DFT results

Compound; Functional; Remark; TS Cu···O distance (bond cleavage) [Å]; Modulus of the imaginary harmonic frequency of the transition structure on a rigid slab [1/cm]; net QTAIM charge on the adsorbate in the transition state [e]; ZPE correction to E_a,fwd [eV]
reaction Cu(CF2C(O)CHC(CF3)O)* → Cu* + CF2C(O)CHC(CF3)O* on Al/Cu-terminated η2-CuAl(001) (axes b < c < a); rev-vdW-DF2; DFT didn't follow the whole path; 3.19; 44; -2.28; 0.01